Calculated properties

LAK on r2SCAN geometries predicts that heavily doped GaAs (F-43m) with 3.7% substitution of As by Te ([Te] = 8.1×10²⁰ cm⁻³) (periodic array of neutral dopants, at the undoped r2SCAN lattice, no spin-orbit coupling) (remark: the same calculation in HSE06 missed its lab check) has a computed change in E_g on adding as many electrons to the undoped host in jellium of -0.008 eV.

HSE06 predicts that interstitial H near the HfO2/Si(001) interface (7.9 Å into the Si from interface 2, the lower (001) face of Si against HfO2, bonded to 2 Si at charge +1, bonded to 1 Si at charge -1) (remark: one site in one model; a metastable level; its depth differs with its charge; this method missed its lab check) has a thermodynamic transition level ε(+1/0) relative to the Si valence band maximum of 0.90 eV, a (+1/0) charge transition level below the CBM of Si of 0.23 eV, a (+1/0) charge transition level above the VBM of amorphous HfO2 of 3.67 eV and an E_c − E(+1/0), amorphous HfO2 of 1.88 eV.

r2SCAN on r2SCAN+rVV10 geometries predicts that a surface Ni atom (bonded to 4 Si, and to 2 Si of the adsorbate; 0.2 Å above the adsorbate-free surface's top heavy atom) beside reacted Si2H6 (split into H4Si2 (on Ni) and 2 × H (on Si)) on NiSi(010) (clean surface, Pnma indexing, b = shortest axis) (coverage 0.89 per nm²) (remark: the thin slab distorts; the surface is metastable, as it has a lower form; other products may be lower) has an initial-state Bader charge of Ni (no core hole) of -0.64 e and a Bader atomic charge q(Ni) in the core-hole final state, hole charge counted of -0.21 e.

r²SCAN gives interstitial N (N_i) in ordered Hf0.5Zr0.5O2 [Pc] (polar orthorhombic phase, Hf and Zr in alternate (001) planes, charge +3, atom: O with 1 N at 1.43 Å, 2 Hf at 2.17 to 2.61 Å and 1 Zr at 2.39 Å, 1.4 Å from the defect) a ground-state partial charge on oxygen from Bader analysis of -0.84 e and a Δq_Bader(O) relative to the pristine bulk of 0.48 e.